DFT results

Compound, Space group, Theory, Remark, Energy of mixing from BaTa2S6 and BaTa2Se6 in the C2/m structure [meV/atom]
BaTa2Se5S, Cm, PBEsol, doubtful: the cell and its end members may not have kept one structure, 6.286